- Rb2(OH)Br (P21/m, monoclinic), Ba-for-Rb substitution, site 2e at 0.22 0.25 0.96, in the growth that favours it most: r²SCAN+rVV10 with HSE06 band edges (remark: further charges may be stable) formation energy E_f of the defect with charge +1 for a Fermi level at the top of the valence band -2.90 eV, formation energy E_f of the defect with charge 0 for a Fermi level at the top of the valence band 1.97 eV
- Ba2ZnSi2O7 (C2/c, monoclinic), Pr-for-Ba substitution, in the growth that favours it most: r²SCAN with HSE06 band edges (remark: further charges may be stable) formation energy E_f of the defect with charge +1 for a Fermi level at the top of the valence band -2.88 eV
- Hf2ON2 (P1), N vacancy, site 1a at 0.98 0.2 0.92, in the growth that favours it most: r²SCAN with HSE06 band edges (remark: further charges may be stable) formation energy E_f of the defect with charge +1 for a Fermi level at the top of the valence band 0.03 eV
- gamma-Ge3N4, Ge on the N site, in equilibrium with the phases into which the crystal would decompose: r²SCAN with HSE06 band edges formation energy E_f of the defect with charge +3 for a Fermi level at the top of the valence band 0.96 eV
- triclinic WO3, Co-for-W substitution, site 2i at 0.25 0.53 0.72, in the growth that favours it most: r²SCAN with HSE06 band edges formation energy E_f of the defect with charge +2 for a Fermi level at the top of the valence band 2.01 eV, formation energy E_f of the defect with charge 0 for a Fermi level at the top of the valence band 4.34 eV, formation energy E_f of the defect with charge -1 for a Fermi level at the top of the valence band 6.25 eV, formation energy E_f of the defect with charge -2 for a Fermi level at the top of the valence band 7.78 eV
- tetragonal scheelite BiVO4, vanadium on the Bi site, in the growth that favours it most: r²SCAN with HSE06 band edges formation energy E_f of the defect with charge +2 for a Fermi level at the top of the valence band -1.07 eV, formation energy E_f of the defect with charge +1 for a Fermi level at the top of the valence band 0.22 eV, formation energy E_f of the defect with charge 0 for a Fermi level at the top of the valence band 1.86 eV, formation energy E_f of the defect with charge -1 for a Fermi level at the top of the valence band 4.10 eV
- Ca2HfZrO6 (P21/c, monoclinic), Nb-for-Hf substitution, in the growth that favours it most: r²SCAN with HSE06 band edges (remark: further charges may be stable) formation energy E_f of the defect with charge +1 for a Fermi level at the top of the valence band -3.95 eV, formation energy E_f of the defect with charge 0 for a Fermi level at the top of the valence band 0.63 eV, formation energy E_f of the defect with charge -1 for a Fermi level at the top of the valence band 5.55 eV, formation energy E_f of the defect with charge -2 for a Fermi level at the top of the valence band 11.00 eV, formation energy E_f of the defect with charge -3 for a Fermi level at the top of the valence band 17.53 eV
- Tb2Ti2O5S2 (I4/mmm, tetragonal), F-for-S substitution, in the growth that favours it most: r²SCAN with HSE06 band edges (remark: further charges may be stable) formation energy E_f of the defect with charge 0 for a Fermi level at the top of the valence band 0.61 eV
- rhombohedral Ca3SiO5 (R3m), Al on Si's site, site 3a at 0 0 0.66, in the growth that favours it most: r²SCAN with HSE06 band edges (remark: further charges may be stable; The perfect crystal gains by a distortion that a defect or a carrier set off in another calculation, so it is probably unstable at 0 K, and these numbers are for the undistorted form) formation energy E_f of the defect with charge 0 for a Fermi level at the top of the valence band 0.54 eV
- rutile GeO2 (P42/mnm), interstitial Ge, in the growth that favours it most: r²SCAN with HSE06 band edges (remark: further charges may be stable) formation energy E_f of the defect with charge +4 for a Fermi level at the top of the valence band -4.81 eV, formation energy E_f of the defect with charge +3 for a Fermi level at the top of the valence band -1.90 eV, formation energy E_f of the defect with charge +2 for a Fermi level at the top of the valence band 0.16 eV
- Zn(NH3)CO3 (Pna21, orthorhombic), S-for-N substitution, in equilibrium with the phases into which the crystal would decompose: r²SCAN+rVV10 with HSE06 band edges formation energy E_f of the defect with charge +1 for a Fermi level at the top of the valence band -0.18 eV
- In2O3 (Pbcn), S on O's site, site 8d at 0.15 0.39 0.4, in the growth that favours it most: r²SCAN with HSE06 band edges (remark: further charges may be stable) formation energy E_f of the defect with charge +1 for a Fermi level at the top of the valence band 0.39 eV
- Hf3GeO8 (I-42m, tetragonal), N-for-O substitution, site 8i at 0.21 0.21 0.41, in the growth that favours it most: r²SCAN with HSE06 band edges formation energy E_f of the defect with charge +2 for a Fermi level at the top of the valence band -0.10 eV
- LaBi3Te6 (P21/m, monoclinic), Gd-for-La substitution, in the growth that favours it most: r²SCAN+rVV10 with HSE06 band edges formation energy E_f of the defect with charge +1 for a Fermi level at the top of the valence band 0.24 eV, formation energy E_f of the defect with charge 0 for a Fermi level at the top of the valence band 0.12 eV
- tetragonal BiOCl (P4/nmm), S on Cl's site, in the growth that favours it most: r²SCAN+rVV10 with HSE06 band edges (remark: further charges may be stable) formation energy E_f of the defect with charge +2 for a Fermi level at the top of the valence band -0.71 eV
- Mg2ZnN2 (I4/mmm), Gd on Zn's site, in equilibrium with the phases into which the crystal would decompose: r²SCAN with HSE06 band edges formation energy E_f of the defect with charge +1 for a Fermi level at the top of the valence band 2.63 eV
- Mg5(BO3)3F (Pnma, orthorhombic), S-for-F substitution, in the growth that favours it most: r²SCAN with HSE06 band edges formation energy E_f of the defect with charge +2 for a Fermi level at the top of the valence band -0.11 eV
- SrSb2F12 (P-1, triclinic), Cr-for-Sb substitution, in the growth that favours it most: r²SCAN+rVV10 with HSE06 band edges formation energy E_f of the defect with charge 0 for a Fermi level at the top of the valence band 0.23 eV
- ZnZrNb2O8 (P2, monoclinic), missing Nb atom, site 1d at 0.5 0.89 0.5, in the growth that favours it most: r²SCAN with HSE06 band edges (remark: further charges may be stable) formation energy E_f of the defect with charge +3 for a Fermi level at the top of the valence band 3.57 eV, formation energy E_f of the defect with charge +2 for a Fermi level at the top of the valence band 4.46 eV, formation energy E_f of the defect with charge +1 for a Fermi level at the top of the valence band 5.50 eV, formation energy E_f of the defect with charge 0 for a Fermi level at the top of the valence band 6.65 eV, formation energy E_f of the defect with charge -1 for a Fermi level at the top of the valence band 8.41 eV, formation energy E_f of the defect with charge -2 for a Fermi level at the top of the valence band 11.11 eV
- anatase TiO2, Cl-for-O substitution, in the growth that favours it most: r²SCAN with HSE06 band edges (remark: further charges may be stable) formation energy E_f of the defect with charge +1 for a Fermi level at the top of the valence band -1.75 eV
- C20H10F2N2O2 (P-1, triclinic), S-for-F substitution, in equilibrium with the phases into which the crystal would decompose: r²SCAN+rVV10 with HSE06 band edges formation energy E_f of the defect with charge 0 for a Fermi level at the top of the valence band 0.38 eV
- AlVO4 (I-4, tetragonal), Si-for-vanadium substitution, in the growth that favours it most: r²SCAN with HSE06 band edges (remark: further charges may be stable) formation energy E_f of the defect with charge 0 for a Fermi level at the top of the valence band 1.69 eV, formation energy E_f of the defect with charge -1 for a Fermi level at the top of the valence band 4.08 eV
- Sn3GeO8 (Immm, orthorhombic), Sb-for-Sn substitution, site 2a at 0 0 0, in the growth that favours it most: r²SCAN with HSE06 band edges (remark: further charges may be stable) formation energy E_f of the defect with charge 0 for a Fermi level at the top of the valence band 0.14 eV
- Ba2Si3O8 (P21/c, monoclinic), vanadium-for-Si substitution, site 4e at 0.15 0.18 0.39, in the growth that favours it most: r²SCAN with HSE06 band edges formation energy E_f of the defect with charge +1 for a Fermi level at the top of the valence band -2.48 eV, formation energy E_f of the defect with charge 0 for a Fermi level at the top of the valence band 0.83 eV, formation energy E_f of the defect with charge -1 for a Fermi level at the top of the valence band 5.68 eV, formation energy E_f of the defect with charge -2 for a Fermi level at the top of the valence band 12.25 eV
- BiCuPtS3 (P212121, orthorhombic), Gd-for-Bi substitution, in the growth that favours it most: r²SCAN with HSE06 band edges formation energy E_f of the defect with charge 0 for a Fermi level at the top of the valence band 0.69 eV
- β-Li3TaO4 (C2/c, monoclinic), W-for-Ta substitution, in the growth that favours it most: r²SCAN with HSE06 band edges formation energy E_f of the defect with charge +1 for a Fermi level at the top of the valence band -3.57 eV, formation energy E_f of the defect with charge 0 for a Fermi level at the top of the valence band 0.90 eV, formation energy E_f of the defect with charge -1 for a Fermi level at the top of the valence band 5.79 eV, formation energy E_f of the defect with charge -2 for a Fermi level at the top of the valence band 11.03 eV, formation energy E_f of the defect with charge -3 for a Fermi level at the top of the valence band 16.61 eV
- AlTaO4 (I41md, tetragonal), Ta on the Al site, in the growth that favours it most: r²SCAN with HSE06 band edges formation energy E_f of the defect with charge 0 for a Fermi level at the top of the valence band 0.40 eV
- Zn3Mo2O9 (P21/m, monoclinic), Nb-for-Mo substitution, site 2e at 0.83 0.25 0.28, in the growth that favours it most: r²SCAN with HSE06 band edges (remark: further charges may be stable) formation energy E_f of the defect with charge 0 for a Fermi level at the top of the valence band 2.42 eV, formation energy E_f of the defect with charge -1 for a Fermi level at the top of the valence band 3.36 eV
- Ca2ThSi8O20 (I422), O vacancy, site 16k at 0.05 0.25 0.37, in the growth that favours it most: r²SCAN with HSE06 band edges (remark: further charges may be stable) formation energy E_f of the defect with charge +2 for a Fermi level at the top of the valence band -4.99 eV
- PbAs2O6 (P-31m), C on O's site, in the growth that favours it most: r²SCAN with HSE06 band edges formation energy E_f of the defect with charge +2 for a Fermi level at the top of the valence band 1.88 eV
- Ca2BiGaO6 (P21/c, monoclinic), Bi on the Ga site, in equilibrium with the phases into which the crystal would decompose: r²SCAN with HSE06 band edges (remark: further charges may be stable) formation energy E_f of the defect with charge +1 for a Fermi level at the top of the valence band -1.04 eV
- wollastonite-type CaGeO3, N-for-O substitution, site 2i at 0.26 0.32 0.27, in the growth that favours it most: r²SCAN with HSE06 band edges formation energy E_f of the defect with charge +2 for a Fermi level at the top of the valence band -0.58 eV